Computed values

We ran PBEsol on the band of the Si-H stretch of SiH bonded to three Si (2 modes per cell) at the reacting site after the step Cl* + H* → HCl(g) (at two bonded surface atoms (Si-Cl and Si-H)) on otherwise hydrogen-covered silicon (110) face (computational cell 1.3 nm² in area) (remark: the product may have lower forms) and found that its avg. bond length (stretching bonds) is 1.509 Å. When the band of the Si-O stretch of O bonded to two Si (mixed with the O-Si stretch of SiH3 bonded to O; umbrella of SiH3 bonded to O; one mode per cell) at the reacting site before the step O-H* + O-SiH3* → (O)2SiH2* + H2 (earlier: SiH3(NiPr2) binds at O-H and loses NiPr2 as HNiPr2) on amorphous SiO2 surface with 4.1 OH groups per nm² (computational cell 1.5 nm² in area) is calculated with rev-vdW-DF2 (remark: one small patch, and a learned potential made the glass), the avg. bond length (stretching bonds) is 1.642 Å.